Calculated properties

crystal	space group	functional	computed band gap [eV]	expt.
Bi2Se3	C2/m	HSE06	0.84	Bi2Se3 (tetradymite, R-3m): band gap = 0.27 eV (298 K)